Simulation summary

[ωB97M-V//ωB97X-D3(BJ)] the product complex of the gas-phase abstraction NbBr5 + SiH3 → NbBr4 + SiH3Br, doublet (remark: not checked against measurements): enthalpy at 298 K relative to the separated reactants = -224.1 kJ/mol
[PBE0-D3(BJ)//ωB97X-D3(BJ)] product complex of the gas-phase reaction WF6 + Si(OOH)(OSiH3)3 → W(OOSi(OSiH3)3)F5 + HF, singlet; second reactant: a molecular model of a hydroperoxide; surface modeled: silica (remark: not checked against measurements): enthalpy at 298 K relative to the separated reactants = -9.5 kJ/mol
[PBE0-D3(BJ)//ωB97X-D3(BJ)] reactant complex of the gas-phase ligand exchange Ni(CH2CHCH2)Cp + Zn(C2H5)2 → Ni(C2H5)Cp + Zn(CH2CHCH2)(C2H5), singlet (remark: not checked against measurements): enthalpy at 298 K relative to the separated reactants = -20.6 kJ/mol
[PW6B95-D3(BJ)//ωB97X-D3(BJ) (ωB97X-V for some structures)] intermediate of the gas-phase ligand exchange Ni(tmeda)Cl2 + BH3 → NiH(tmeda)Cl + BH2Cl, triplet, with both the old and the new bonds; tmeda: tetramethylethylenediamine (remark: not checked against measurements): enthalpy at 298 K relative to the separated reactants = -94.8 kJ/mol